Calculated properties

| formula | symmetry | system | functional | remark | result |
|---|---|---|---|---|---|
| hexagonal Zr₅Ga₃O | P6₃/mcm, hexagonal | - | r2SCAN | - | electronic DOS in a window of about ±0.4 eV centered on the Fermi energy 0.551 states/eV per atom |
| tetragonal Ba₃Sc₂O₇ | I4/mmm, tetragonal | neutral V_Ba (12-fold site), 24-site supercell | HSE06 | - | electronic DOS in a window of about ±0.4 eV centered on the Fermi energy 0.856 states/eV per atom |
| orthorhombic La₂Ni₄AgGe₃ | C222, orthorhombic | As_Ge (4-fold site), substitution level 1/9 | r2SCAN+SOC | - | electronic DOS in a window of about ±0.4 eV centered on the Fermi energy 0.648 states/eV per atom |
| orthorhombic Y₄ZnGa₃ | Pmm2, orthorhombic | - | r2SCAN+D3(BJ)-ATM | - | electronic DOS in a window of about ±0.4 eV centered on the Fermi energy 0.810 states/eV per atom |
| orthorhombic MoNi₂Si₃ | Pmc2₁, orthorhombic | neutral Ni_Si (9-fold site), 24-site supercell | AM05 | - | electronic DOS in a window of about ±0.4 eV centered on the Fermi energy 0.508 states/eV per atom |
| monoclinic HfTiSe₃Te | Pm, monoclinic | neutral V_Se (site 1 of 3), 24-site supercell | rVV10 | - | electronic DOS in a window of about ±0.4 eV centered on the Fermi energy 0.508 states/eV per atom |
| triclinic TaW₂CrN₄ | P1, triclinic | neutral V_W (site 2 of 2), 32-site supercell | r2SCAN | - | electronic DOS in a window of about ±0.4 eV centered on the Fermi energy 0.251 states/eV per atom; spin polarization ratio near the Fermi energy -5.42 %; cell spin magnetic moment 0.438 μB; maximum local spin moment 2.892 μB |
| orthorhombic Hf₂Ti₂Al₃ | Cmmm, orthorhombic | Na_Hf, substitution level 1/8 | HSE06 | - | electronic DOS in a window of about ±0.4 eV centered on the Fermi energy 0.489 states/eV per atom |
| Ca2CoCuO4 | Cmmm | - | PBEsol+SOC | - | electronic DOS in a window of about ±0.4 eV centered on the Fermi energy 0.515 states/eV per atom; maximum local spin moment 2.338 μB; maximum absolute m_orb over all atomic sites 0.334 μB |
| orthorhombic Y₂Pt₃Pd₃ | Pmmm, orthorhombic | - | HSE12s | - | electronic DOS in a window of about ±0.4 eV centered on the Fermi energy 0.384 states/eV per atom |
| rhombohedral MgIn₂VO₆ | R3, rhombohedral | - | BLYP | - | electronic DOS in a window of about ±0.4 eV centered on the Fermi energy 0.342 states/eV per atom; spin polarization ratio near the Fermi energy 97.65 %; maximum local spin moment 0.951 μB |
| hexagonal Ti₂PBi | P6₃/mmc, hexagonal | - | HSEsol | - | electronic DOS in a window of about ±0.4 eV centered on the Fermi energy 0.353 states/eV per atom |
| hexagonal ScTiSnN | P6₃mc, hexagonal | - | LAK | - | electronic DOS in a window of about ±0.4 eV centered on the Fermi energy 0.462 states/eV per atom |
| orthorhombic La₂Pt₄CuSi₃ | C222, orthorhombic | - | r2SCAN | doubtful | electronic DOS in a window of about ±0.4 eV centered on the Fermi energy 0.489 states/eV per atom |
| Pd5SnSi | P4/mmm | neutral Pd vacancy (12-fold site), 28-atom cell | r2SCAN+rVV10 | - | electronic DOS in a window of about ±0.4 eV centered on the Fermi energy 0.234 states/eV per atom |
| tetragonal Ti₃Ag | P4/nmm, tetragonal | Cd_Ag, substitution level 1/8 | r2SCAN+SOC | - | electronic DOS in a window of about ±0.4 eV centered on the Fermi energy 1.086 states/eV per atom |